First-principles data

| Compound | Theory | Remark | Result |
|---|---|---|---|
| CsCl-type TbZn(100) on tetragonal Ba₂HfS₄(001) | r2SCAN+rVV10 | this method failed a lab check: work of separation | ideal work of separation (W_sep) 1.20 J/m^2 |
| orthorhombic Cs₂Se₃(110) on triclinic HfZrO₄(110) [baddeleyite (110)] | r2SCAN+rVV10 | - | ideal work of separation (W_sep) 0.535 J/m^2; minimum atom–atom distance between film and substrate 2.75 angstrom; interface dipole -0.660 eV |